Simulation summary

Crystal & Space group & Case & Theory & Result \\
\hline
Gd3Pb7 & Cmmm & - & GGA-PBEsol & lattice parameter a 4.532 Å; unit-cell parameter b 26.80 Å; unit-cell edge length c 4.582 Å; volumetric mass density 11.47 g/cm^3; average nearest-neighbor distance 3.214 Å \\
PbCdSn4S6 & P2/m & 4 GPa & GGA-PBEsol & calculated band-gap energy 0.00 eV \\